DFT results

| Compound | Symmetry | System | expt. | Functional | Result |
|---|---|---|---|---|---|
| tetragonal Zr2TiHfO8 | P-42m | neutral O vacancy defect (v(O)) (4-fold site), vs. pure elements, 24 atoms/cell | - | SevenNet-0 (machine-learned potential) | defect formation enthalpy ΔHf 5.75 eV |
| rhombohedral AlLaO3 | R-3c | (11-20) facet, t_film = 5.4 Å | - | GGA-PBE | ionization energy 5.68 eV |
| C54 TiSi2 | Fddd | (001) surface, 10.7 Å film | TiSi2 (Fddd): work function = 3.95 eV | GGA-PBE | work function 3.68 eV |
| alpha-quartz SiO2 | P3221 | (0001) surface, 9.1 Å film | SiO2 (quartz, P3121): mean surface energy = 0.78 J/m² (powder) | PET-MAD-S 1.6 (machine-learned potential) | surface formation energy 2.54 J/m² |
| trigonal GaInScN3 | P3m1 | (11-20) facet, t_film = 9.5 Å | - | r²SCAN | ionization energy 4.58 eV |
| orthorhombic ordered Mg0.75Hg0.25O | Cmmm | neutral Hg vacancy defect (v(Hg)), supercell of 32 atoms | - | r²SCAN | M_tot per cell 2 Bohr magnetons; max. atomic spin moment ms 0.177 Bohr magnetons |
| t-ZrO2 | - | (100) facet, t_film = 7.2 Å | - | GGA-PBE | ionization energy 5.86 eV |
| NaNbCl6 | P21/c | sheet, 1 layer | - | LDA | electron affinity (EA) 5.59 eV |